Computed values

amorphous Ga-Zn oxide (Ga:Zn = 1:5), O atom (bonded to 1 Ga and 2 Zn at 1.82 to 1.97 Å) (the higher in coupling of 2 such), defect-free, quenched sample 1 by r²SCAN with semicore states (remark: such values missed their lab check; a learned potential made the glass) => C_Q (e²qQ/h) of ¹⁷O 5.27 MHz
amorphous Si3N4 with 4.3 NH2 and 4.3 NH per nm², etch step (*N)3Si(NH2) + H2O(g) → (*N)2Si(NH2)(OH) + *NH (H2O breaking the Si-N back bond), at the Si that starts bonded to N at 1.73, N at 1.73, N at 1.79 and N at 1.79 Å, whose 1.79 Å bond breaks, 1.16 nm² cell by RPBE//r²SCAN+rVV10 (remark: not checked against measurements; one patch of a glass that a learned potential made; one site of one small amorphous model; the surface is metastable, as it has a lower form) => reactant adsorption energy (negative if bound) -0.23 eV, reaction energy at the most favourable site found (product relative to separated reactants) -1.09 eV
conversion of adsorbed N2H4 and adsorbed fluorine into adsorbed NH2NH and adsorbed HF on Mo(111) by harmonic transition-state theory on optB88-vdW//rev-vdW-DF2 (remark: the same calculation in rev-vdW-DF2 missed its lab check on barriers) => log10 of the reverse rate coefficient in s⁻¹ per surface site at 300 °C, for unit coverages of the reacting species 10.5
CH3CHNCH3 on Si-terminated RhSi(011) (MnP prototype, axes b < a < c) by r²SCAN+rVV10//rev-vdW-DF2 (remark: the same calculation in rev-vdW-DF2 missed its lab check on binding energies) => ΔG of adsorption at 200 °C and a pressure of 10 Pa, harmonic adsorbate model -0.46 eV, ΔG of adsorption at 300 °C and a pressure of 10 Pa, harmonic adsorbate model -0.20 eV, ΔG of adsorption at 400 °C and a pressure of 10 Pa, harmonic adsorbate model 0.05 eV
CH2CCH adsorbed on Ru/Si-terminated CsCl-type RuSi(110) by RPBE//rev-vdW-DF2 (remark: the same calculation in rev-vdW-DF2 missed its lab check) => ΔE_form (ref. CH4(g) and H2(g)) 4.88 eV
first intermediate in the aqueous cleavage of the Si-O bond of Si(OH)2F-OSiH3 (a cluster model of SiO2) by water (helped by acetic acid), 3 further explicit waters, etchant at 1 mol/L, associative path; at this point: adduct by ωB97M-V/SMD//B3LYP-D4 => Wiberg bond order between the central Si and the leaving O 0.69, IAO net charge q(Si) of the central atom 1.93 e, IAO partial charge of the leaving oxygen atom -1.02 e
TiN(111), with a full layer of NH in the places of the next N versus amorphous HfO2 with 6.7 OH per nm², initial uptake of tetrakis(dimethylamido)hafnium with no inhibitor, partial pressure of the precursor: 10 Pa by transition-state theory on optB88-vdW//r²SCAN+rVV10 (no better than guessing on published processes) (remark: r2SCAN+rVV10 missed its lab check on sticking probabilities; first steps on ideal surfaces, not a film's selectivity; one patch of a glass that a learned potential made; this approach missed its lab check on selectivity) => log10 of the uptake rate on NH-covered TiN over that on HfO2 (150 °C) -6.5, log10 of the uptake rate on NH-covered TiN over that on HfO2 (250 °C) -6.9, log10 of the uptake rate on NH-covered TiN over that on HfO2 (350 °C) -7.2
gaseous SbEtCl, name: chloro(ethyl)antimony by ωB97M-V//ωB97X-D3(BJ) (remark: not checked against measurements) => adiabatic ionization potential 7.80 eV
pristine Ir(111), O atom (in CO; bonded to C; one of 2 alike) of reacted Mo(CO)6 (split into C4MoO4 (on Ir) and 2 × CO (on Ir)), areal coverage of 0.98 per square nanometer by PBEsol ΔSCF on r²SCAN+rVV10 geometries (remark: not checked against measurements; other products may be lower) => O 1s XPS chemical shift (work function of the adsorbate-free surface added) from O bound to C in gas-phase molybdenum hexacarbonyl -2.07 eV
low-density amorphous structure of InGaZnO4 at 5.24 grams per cubic centimetre, O atom (bonded to 2 In and 1 Ga at 1.88 to 2.14 Å), quenched sample no. 6, free of defects by r²SCAN with semicore states (remark: such values missed their lab check; a learned potential made the glass; the sign means little, as η is near 1) => C_Q (e²qQ/h) of ¹⁷O 3.98 MHz
gas-phase dissociative ionization e⁻ + ReO2(OMe) → ReO(OMe) + O⁺ + 2 e⁻ by B2GP-PLYP-D3(BJ)//ωB97X-D3(BJ) (remark: not checked against measurements) => 0 K thermochemical threshold energy 20.82 eV
the reaction cyclo[C(CH(CH2)(CH3))CHCC(CH3)(O)CHCH]* + O* → cyclo[C(CH(CH2)2)CHCC(CH3)(O)CHCH]* + OH* on Ru(10-15) by r²SCAN+rVV10//rev-vdW-DF2 (remark: the same calculation in rev-vdW-DF2 missed its lab check) => E_act vs. separately adsorbed reactants 1.82 eV
gas-phase dissociative electron attachment e⁻ + Sn(tBu)(NMe2) → Sn(NMe2) + tBu⁻ by ωB97M-V//ωB97X-D3(BJ) (remark: not checked against measurements) => 0 K thermochemical threshold energy 2.05 eV
anatase-phase TiO2 with 1 Pb substituted for Ti and 1 O atom removed in a cell of 8 formula units, most favorable arrangement found, no external stress by PBEsol (remark: the same calculation in r2SCAN+rVV10 missed its lab check; the rutile cell is partly reconstructed; the anatase cell is partly reconstructed; these methods wrongly put other TiO2 phases below rutile) => energy relative to rutile -42.7 meV per formula unit
amorphous HfO2 with 6.7 OH per 100 Å² of surface, reaction O-H* + Hf(MeCp)2Me2 → O-Hf(MeCp)Me2* + MeCpH (Hf(MeCp)2Me2 = dimethylbis(methylcyclopentadienyl)hafnium) at a full inhibitor layer of aniline (bound by aniline + OH* → C6H6N* + H2O; 4.2 per nm²), less one molecule per cell,, 1.19 nm² periodic slab, gas held at 10 Pa by transition-state theory on HSE06-D3(BJ)//r²SCAN+rVV10 (remark: not checked against measurements; a surface atom is drawn up, over an unknown barrier; an unconfirmed saddle; one patch of a glass that a learned potential made; with estimated vibrations) => log10(k/s⁻¹) from the adsorbed state at 250 °C -17.8
amorphous Al2O3 with 7.2 OH per nm², reaction O-H* + WF6 → O-WF5* + HF at a full inhibitor layer of bis(dimethylamino)dimethylsilane (bound by SiMe2(NMe2)2 + H* → SiC4H12N* + C2H7N; 1.8 per nm²), 1.11 nm² cell, gas at 10 Pa by transition-state theory on r²SCAN+rVV10 (remark: not checked against measurements; from a constrained structure, not a true saddle; one patch of a glass that a learned potential made; the slab has a lower form; the top may be a constrained point on the way into the layer; with estimated vibrations) => log10(r_net / s⁻¹) per site at 250 °C, competing reactions neglected -1.4, log10(r_net / s⁻¹) per site at 400 °C, competing reactions neglected -1.0, log10(r_net / s⁻¹) per site at 550 °C, competing reactions neglected -0.7
Al4Ca (I4/mmm), native Ca interstitial by RPBE + transition-state theory with r²SCAN vibrations (remark: the same calculation in r2SCAN missed its lab check on diffusion in compounds; a lower path may exist) => lg D of the migrating defect in the [001] direction (c axis), D in cm² s⁻¹, 300 °C -9.9
elemental silicon, O at a substitutional site, ground-state structure at each charge state q by HSE06 => ΔEf (q = 0) at a hydrostatic volume change ΔV/V0 = -1.5% -156 meV, ΔEf (q = 0) at a hydrostatic volume change ΔV/V0 = +1.5% 132 meV, strain-induced change in formation energy of the defect in charge state 0, most favourable orientation, (001) biaxial strain of -2% -787 meV, strain-induced change in formation energy of the defect in charge state 0, most favourable orientation, (001) biaxial strain of +2% -11 meV, E_form(ε = -1%) − E_form(ε = 0), uniaxial σ ∥ [110], q = 0, lowest-energy orientation -186 meV, E_form(ε = +1%) − E_form(ε = 0), uniaxial σ ∥ [110], q = 0, lowest-energy orientation -1 meV
A-lanthanum sesquioxide, Ni replacing La, ground-state structure at each charge state q by r2SCAN (remark: not checked against measurements) => (0/-) acceptor level above the valence band 1.39 eV, pressure coefficient of ε(0/-1) − EV 4 meV/GPa, linear pressure coefficient of E_CBM − ε(0/-1) -2 meV/GPa
Cl on Al sites at the (211) twin boundary in θ-CuAl2, area per solute atom of 0.74 nm² by r2SCAN (remark: not checked against measurements; the solute relaxes over 1 Å off that site) => ΔE_seg for the lowest-energy segregation site, bulk CuAl2 substitutional reference (negative = attractive) -0.69 eV
amorphous 1:2:1 indium-gallium-zinc oxide, O atom (bonded to 2 In and 1 Ga; 3.56 Å from the defect) at an O vacancy holding two H (charge 0; as two H on metals; the missing O was bonded to 1 Ga and 3 Zn; nearest metals Zn at 1.7 Å, Zn at 1.9 Å, Zn at 1.9 Å, Ga at 2.4 Å and In at 3.5 Å) by r2SCAN (remark: such values missed their lab check; a learned potential made the glass; includes a lasting rearrangement of the glass) => C_Q (e²qQ/h) of ¹⁷O 4.91 MHz, asymmetry parameter of the nuclear quadrupole interaction 0.61
lanthanum diiodide (I4/mmm), geometry optimized at the r²SCAN level by r2SCAN (remark: without dispersion, so weakly bound layers or chains may lie too far apart) => Sharvin conductance per unit area through the (001) plane 0.0333 ×10¹⁵ S/m², Sharvin conductance per unit area through the (100) plane 0.214 ×10¹⁵ S/m², Sharvin conductance per unit area through the (110) plane 0.238 ×10¹⁵ S/m², Sharvin conductance per unit area through the (101) plane 0.207 ×10¹⁵ S/m², Sharvin conductance per unit area through the (111) plane 0.234 ×10¹⁵ S/m²
amorphous In-Zn oxide (In:Zn = 1:2), Zn atom (bonded to 4 O at 1.95 to 2.03 Å), defect-free, quenched sample 2 by LAK on r²SCAN geometries (remark: such values missed their lab check; a learned potential made the glass) => nuclear quadrupole coupling constant C_Q of ⁶⁷Zn 18.3 MHz
alpha-cristobalite SiO2 (101) surface, single silanol coverage 4.9 /nm², reaction O-HfCl3* + H2O → O-HfCl2(OH)* + HCl (co-reactant's ligand exchange; following O-H* + HfCl4 → O-HfCl3* + HCl; the grafted Hf is bonded to one O and one OH of the surface), in-plane supercell area 1.63 nm² by transition-state theory on ωB97M-V//r²SCAN+rVV10 (remark: r2SCAN+rVV10 missed its lab check on barriers; the products lie above the transition state) => common logarithm of the barrier-crossing frequency per free site, in s⁻¹, from the gas at 1 Torr and 200 °C 2.9, common logarithm of the barrier-crossing frequency per free site, in s⁻¹, from the gas at 1 Torr and 300 °C 3.0, common logarithm of the barrier-crossing frequency per free site, in s⁻¹, from the gas at 1 Torr and 400 °C 3.0, log10 of the rate coefficient in s⁻¹ for crossing the barrier out of the adsorbed state at 100 °C 1.1, log10 of the rate coefficient in s⁻¹ for crossing the barrier out of the adsorbed state at 200 °C 3.8, log10 of the rate coefficient in s⁻¹ for crossing the barrier out of the adsorbed state at 300 °C 5.6
gaseous [NbEt5]2 by PBE0-D3(BJ) => electric dipole moment 0.22 D, E_HOMO -6.62 eV, calculated frontier orbital energy gap 5.12 eV, ZPE correction to the electronic energy 1692.6 kJ/mol, entropy at 298 K and standard pressure 927 J/(mol K), harmonic ν̃ of the most intense IR band 3022 cm^-1
one ruthenium atom on an unsupported 1H-MoSe2 monolayer with two neighbouring columns of selenium removed by rev-vdW-DF2 on r²SCAN+rVV10 geometries (remark: the same calculation in r2SCAN+rVV10 missed its lab check) => adsorption energy at the most stable site, relative to the isolated atom (positive = bound) 6.30 eV, ETS (through-sheet penetration, free atom = 0) -5.43 eV, energy of the most strongly bound site measured from the adatom state on the pristine sheet -3.50 eV, energy at the through-sheet saddle point with respect to an adatom on the defect-free sheet -2.63 eV
O vacancy with one H inside, in amorphous InZnO (cation ratio In:Zn = 5:1), q = +1, μ₃-H with r(In–H) = 2.02, 2.13, 2.40 Å and shortest r(O···H) = 2.56 Å by r2SCAN (remark: a learned potential made the glass; this method's wavenumbers just missed their lab check) => highest hydrogen mode frequency, harmonic 1191 cm^-1, Bader charge of H -0.52 e
neutral Co atom interacting with a neutral Te atom in vacuum, lowest unrestricted SCF solution located by scalar-relativistic r²SCAN => S² expectation value at an internuclear distance of 1.3 Å 3.75, S² expectation value at an internuclear distance of 1.4 Å 3.76, S² expectation value at an internuclear distance of 1.5 Å 3.77, S² expectation value at an internuclear distance of 1.6 Å 3.77, S² expectation value at an internuclear distance of 1.8 Å 3.77, S² expectation value at an internuclear distance of 2 Å 3.77
the aqueous equilibrium [Bi(HO2)2(H2O)4]⁺ + HO2⁻ ⇌ [Bi(HO2)2(H2O2)(OH)] + 3 H2O, ligand, in any protonation state: peroxide by ωB97M-V/SMD//B3LYP-D4 with no outer waters (remark: this method missed its lab check; the method's mean absolute error on like measurements is 8.1 log units) => log K for binding at 25 °C 17.7, ΔG° of reaction at 25 °C -100.8 kJ/mol
vacant O site in amorphous Ga–Zn oxide (Ga:Zn = 5:1), model 1 (174 atoms/cell), Fermi level at EC, reservoir ½O2 by r2SCAN (remark: a learned potential made the glass; not checked against measurements) => minimum formation energy among the sites for charge 0 2.91 eV
adlayer of CoCp on Co/Si-terminated CoSi(100), slab cell with a surface area of 1.56 nm² by rev-vdW-DF2 => work function at an adsorbate density of 0.6 nm⁻² 4.42 eV, mean Bader partial charge summed over each adsorbate, at 0.6 adsorbates per square nanometer -0.19 e, work function at an adsorbate density of 1.9 nm⁻² 4.08 eV, mean Bader partial charge summed over each adsorbate, at 1.9 adsorbates per square nanometer -0.26 e, work function at an adsorbate density of 2.6 nm⁻² 4.00 eV, mean Bader partial charge summed over each adsorbate, at 2.6 adsorbates per square nanometer -0.28 e
RuCp2 adsorbed on bare anatase TiO2(101), non-dissociative adsorption, θ = 0.86 nm⁻² by r²SCAN+rVV10 => total Bader charge summed over the adsorbate atoms, net of nuclear charge 0.05 e, ΔE_vac on adsorption -0.48 eV